amorphous HfO₂ with 6.7 OH/nm², reaction O-[C3H9Si]* + Hf(OiPr)4 → O-Hf(OiPr)3* + [C3H9Si]OiPr (Hf(OiPr)4 = tetraisopropoxohafnium) at a full inhibitor layer of (dimethylamino)trimethylsilane (bound by SiMe3(NMe2) + H* → SiC3H9* + C2H7N; 2.5 per nm²), less one molecule per cell,, in-plane cell area 1.19 nm², pressure of the gas 10 Pa | transition-state theory on r²SCAN+rVV10 (remark: not checked against measurements; an upper limit; one patch of a glass that a learned potential made; with estimated vibrations) | base-10 logarithm of the per-site net rate in s⁻¹ at 150 °C, assuming no competing reactions: 4.1 | base-10 logarithm of the per-site net rate in s⁻¹ at 250 °C, assuming no competing reactions: 4.1 | base-10 logarithm of the per-site net rate in s⁻¹ at 350 °C, assuming no competing reactions: 4.0